vacancy-compensated Ag-doped Pca2₁ HfO$_2$, Ag on 6.25% of cation sites and vacancies on 4.69% of O sites (no applied stress, random alloy modelled by one Hf$_{30}$Ag$_2$O$_{61}$ SQS, single-domain, axis convention: 1 the longest axis, 3 parallel to P on the fluorite-referenced branch) was studied in r2SCAN+rVV10, where its e33^clamped-ion equals 0.51 C/m2, its internal-strain contribution to the piezoelectric constant e33 equals -1.33 C/m2 and its clamped-ion component C33 of the elastic tensor equals 439 GPa.
Within r2SCAN+rVV10, HfO$_2$:(Al,W) in the polar Pca2₁ phase, on 12.5% and 6.25% of cation sites respectively (no applied stress, random alloy modelled by one Hf$_{26}$Al$_4$W$_2$O$_{64}$ SQS, single-domain, axis convention: 1 the longest axis, 3 parallel to P on the fluorite-referenced branch) is found to have an e33^clamped-ion of 0.49 C/m2, an internal-strain contribution to the piezoelectric constant e33 of -2.56 C/m2 and a clamped-ion component C33 of the elastic tensor of 468 GPa.